DFT results

the study of a defect (r2SCAN+rVV10, against HSE06's band edges) gives a Sn_Te center in hexagonal cadmium telluride a defect's formation energy in mid-gap, under the growth that favours it of 1.92 eV.
r2SCAN+rVV10 predicts that V2Ti2C3(201) in #12 has a surface energy of 2.81 J/m².